hexagonal MoZrTe4 [P-6m2] / rev-vdW-DF2 / density: 7.012 g/cm³ / mean distance to the nearest neighbour: 2.823 Å / lattice constant a: 3.699 Å / lattice constant c: 13.94 Å / mean distance from the Zr site to its 6 nearest neighbours: 2.883 Å